DFT results

O2Rb2 (Immm, #71) was studied in r²SCAN, where its electrons per atom (filled shells, Rb 4p) equals 6.0, its band centre from the valence band top (filled shells, Rb 4p) equals -11.18 eV, its electrons per atom (filled shells, O 2p) equals 4.7 and its band centre from the valence band top (filled shells, O 2p) equals -2.70 eV. BiLaO6Sn (P-31c, #163) was studied in r²SCAN, where its electrons per atom (filled shells, Bi 6p) equals 1.1, its band centre from the valence band top (filled shells, Bi 6p) equals -3.47 eV, its electrons per atom (filled shells, Sn 5s) equals 0.6, its band centre from the valence band top (filled shells, Sn 5s) equals -5.45 eV, its electrons per atom (filled shells, Sn 5p) equals 0.9 and its band centre from the valence band top (filled shells, Sn 5p) equals -3.08 eV. Within r2SCAN+rVV10, Cs2Se3Zr (Cmcm, #63) is found to have an electrons per atom (filled shells, Cs 5p) of 6.0, a band centre from the valence band top (filled shells, Cs 5p) of -8.23 eV, an electrons per atom (filled shells, Zr 4d) of 2.7, an electrons per atom (filled shells, Se 4p) of 4.9 and a band centre from the valence band top (filled shells, Se 4p) of -1.63 eV. ScMg12 (I4/mmm) was studied in r²SCAN, where its electrons per atom (filled shells, Sc 3d) equals 2.1 and its band centre from the Fermi level (filled shells, Sc 3d) equals -0.84 eV. Within r²SCAN, Ga3Ti5 (P63/mcm, #193) is found to have an electrons per atom (filled shells, Ti 3d) of 2.8, a band centre from the Fermi level (filled shells, Ti 3d) of -1.20 eV, an electrons per atom (filled shells, Ga 4s) of 1.2, a band centre from the Fermi level (filled shells, Ga 4s) of -6.46 eV, an electrons per atom (filled shells, Ga 4p) of 2.7 and a band centre from the Fermi level (filled shells, Ga 4p) of -2.09 eV. Within r²SCAN, AmBa4O5 (I4, #79) is found to have an electrons per atom (filled shells, Ba 5p) of 5.8, a band centre from the Fermi level (filled shells, Ba 5p) of -13.71 eV, an electrons per atom (filled shells, Am 6d) of 1.1, a band centre from the Fermi level (filled shells, Am 6d) of -4.02 eV, an electrons per atom (filled shells, Am 5f) of 6.7 and a band centre from the Fermi level (filled shells, Am 5f) of -0.34 eV. CoO6PuZn (P-31c, #163) was studied in r2SCAN+U, where its electrons per atom (filled shells, Pu 5f) equals 4.7, its band centre from the valence band top (filled shells, Pu 5f) equals -2.22 eV, its electrons per atom (filled shells, O 2p) equals 4.6 and its band centre from the valence band top (filled shells, O 2p) equals -3.02 eV. Cr3GaN (P-4m2, #115) was studied in r²SCAN, where its electrons per atom (filled shells, Cr 3d) equals 4.8, its band centre from the Fermi level (filled shells, Cr 3d) equals -2.52 eV, its electrons per atom (filled shells, Ga 4s) equals 1.2, its band centre from the Fermi level (filled shells, Ga 4s) equals -7.53 eV, its electrons per atom (filled shells, Ga 4p) equals 2.5 and its band centre from the Fermi level (filled shells, Ga 4p) equals -3.20 eV. ScAu2Al (Fm-3m) was studied in r²SCAN, where its electrons per atom (filled shells, Sc 3d) equals 2.0, its band centre from the Fermi level (filled shells, Sc 3d) equals -2.72 eV, its electrons per atom (filled shells, Au 5d) equals 9.6, its band centre from the Fermi level (filled shells, Au 5d) equals -5.29 eV, its electrons per atom (filled shells, Al 3p) equals 2.7 and its band centre from the Fermi level (filled shells, Al 3p) equals -3.61 eV. Within r²SCAN, Ga3OZr5 (P63/mcm, #193) is found to have an electrons per atom (filled shells, Zr 4d) of 2.9, a band centre from the Fermi level (filled shells, Zr 4d) of -1.90 eV, an electrons per atom (filled shells, Ga 4s) of 1.1, a band centre from the Fermi level (filled shells, Ga 4s) of -6.52 eV, an electrons per atom (filled shells, Ga 4p) of 2.4 and a band centre from the Fermi level (filled shells, Ga 4p) of -1.99 eV. Hf3CoBi (P21/m) was studied in r²SCAN, where its electrons per atom (filled shells, Hf 5d) equals 3.1, its band centre from the Fermi level (filled shells, Hf 5d) equals -2.02 eV, its electrons per atom (filled shells, Co 3d) equals 7.9, its band centre from the Fermi level (filled shells, Co 3d) equals -2.14 eV, its electrons per atom (filled shells, Bi 6s) equals 1.6 and its band centre from the Fermi level (filled shells, Bi 6s) equals -11.79 eV. Within r²SCAN, InZn7 (Fm-3m, #225) is found to have an electrons per atom (filled shells, Zn 3d) of 10, a band centre from the Fermi level (filled shells, Zn 3d) of -7.79 eV, an electrons per atom (filled shells, In 5s) of 1.6, a band centre from the Fermi level (filled shells, In 5s) of -6.47 eV, an electrons per atom (filled shells, In 5p) of 3.4 and a band centre from the Fermi level (filled shells, In 5p) of -4.50 eV. Ag4La5Pd (P4/mmm, #123) was studied in r²SCAN, where its electrons per atom (filled shells, La 5d) equals 2.2, its band centre from the Fermi level (filled shells, La 5d) equals -1.80 eV, its electrons per atom (filled shells, La 4f) equals 0.2, its band centre from the Fermi level (filled shells, La 4f) equals -1.61 eV, its electrons per atom (filled shells, Pd 4d) equals 9.2 and its band centre from the Fermi level (filled shells, Pd 4d) equals -3.22 eV. Br7Na5Sr (Cmcm, #63) was studied in r2SCAN+rVV10, where its electrons per atom (filled shells, Br 4p) equals 5.8 and its band centre from the valence band top (filled shells, Br 4p) equals -1.08 eV. La2YRh4As3 (P-4m2) was studied in r²SCAN, where its electrons per atom (filled shells, Rh 4d) equals 8.3, its band centre from the Fermi level (filled shells, Rh 4d) equals -2.74 eV, its electrons per atom (filled shells, As 4s) equals 1.5, its band centre from the Fermi level (filled shells, As 4s) equals -11.88 eV, its electrons per atom (filled shells, As 4p) equals 3.5 and its band centre from the Fermi level (filled shells, As 4p) equals -4.15 eV. Within r2SCAN+rVV10, C12H11BrO4S (P-1, #2) is found to have an electrons per atom (filled shells, S 3p) of 2.8, a band centre from the valence band top (filled shells, S 3p) of -4.95 eV, an electrons per atom (filled shells, Br 4p) of 5.1 and a band centre from the valence band top (filled shells, Br 4p) of -2.49 eV. KHo(SO4)2·H2O (P21/c) was studied in r²SCAN, where its electrons per atom (filled shells, S 3p) equals 1.2, its band centre from the valence band top (filled shells, S 3p) equals -6.00 eV, its electrons per atom (filled shells, O 2p) equals 4.9 and its band centre from the valence band top (filled shells, O 2p) equals -2.83 eV. AgF6Na2Pd (P1, #1) was studied in r²SCAN, where its electrons per atom (filled shells, Ag 4d) equals 9.8, its band centre from the valence band top (filled shells, Ag 4d) equals -1.80 eV, its electrons per atom (filled shells, Pd 4d) equals 8.0, its band centre from the valence band top (filled shells, Pd 4d) equals -3.48 eV, its electrons per atom (filled shells, F 2p) equals 5.7 and its band centre from the valence band top (filled shells, F 2p) equals -4.56 eV. Within r2SCAN+rVV10, C10H10CdCl2N2S2 (C2/c, #15) is found to have an electrons per atom (filled shells, N 2p) of 3.6, a band centre from the valence band top (filled shells, N 2p) of -7.14 eV, an electrons per atom (filled shells, H 1s) of 0.6, a band centre from the valence band top (filled shells, H 1s) of -6.52 eV, an electrons per atom (filled shells, Cd 4d) of 10 and a band centre from the valence band top (filled shells, Cd 4d) of -7.34 eV. Within r²SCAN, Ca3ScAg4 (P4/mmm) is found to have an electrons per atom (filled shells, Sc 3d) of 1.9, a band centre from the Fermi level (filled shells, Sc 3d) of -1.67 eV, an electrons per atom (filled shells, Ag 4d) of 9.9 and a band centre from the Fermi level (filled shells, Ag 4d) of -5.13 eV. Within r²SCAN, CaIn8Mg2 (C2/m, #12) is found to have an electrons per atom (filled shells, In 5s) of 1.3, a band centre from the Fermi level (filled shells, In 5s) of -4.94 eV, an electrons per atom (filled shells, In 5p) of 2.1 and a band centre from the Fermi level (filled shells, In 5p) of -3.16 eV. Within r²SCAN, IrPdSb4 (P21/c, #14) is found to have an electrons per atom (filled shells, Ir 5d) of 8.2, a band centre from the Fermi level (filled shells, Ir 5d) of -2.69 eV, an electrons per atom (filled shells, Pd 4d) of 9.2, a band centre from the Fermi level (filled shells, Pd 4d) of -3.46 eV, an electrons per atom (filled shells, Sb 5s) of 1.7 and a band centre from the Fermi level (filled shells, Sb 5s) of -9.17 eV. Bi3Na3S8U (R-3m, #166) was studied in r2SCAN+rVV10, where its electrons per atom (filled shells, S 3p) equals 4.8 and its band centre from the valence band top (filled shells, S 3p) equals -2.92 eV. Within r²SCAN, AcO6PdPt (P-31c, #163) is found to have an electrons per atom (filled shells, Ac 5f) of 0.4, a band centre from the Fermi level (filled shells, Ac 5f) of -2.96 eV, an electrons per atom (filled shells, O 2p) of 4.7 and a band centre from the Fermi level (filled shells, O 2p) of -3.23 eV.